[PET-OMat-S (machine-learned potential)] Co3Ga2SnGe (C2/c, monoclinic): volume = 14 Å³ per atom
[r²SCAN] (001)-oriented Y5AuTe4 surface (I4/m, tetragonal), 12.1 Å thick film: mean distance to the nearest neighbour = 2.927 Å, distance between the film's outermost nuclei = 9.672 Å, shortest distance between two atoms = 2.761 Å
[HISS] (001)-oriented Na2Li2IrO4 surface (C2/m, monoclinic), 6.0 Å thick film: net moment = 0.1 μB per atom
[PBEsol] Ba2In2Bi2P (C2/m, monoclinic), antimony-on-bismuth substitution (Sb_Bi), substituted fraction x = 1/8: density of states within about 0.4 eV of the Fermi level = 0.318 states/eV per atom